formula & symmetry & method & remark & harmonic mean of the directional hole effective masses [m_0] \\
\hline
ordered Cd$_{0.5}$Mg$_{0.5}$WO$_4$ & P2 & PBE & doubtful & 2.381 \\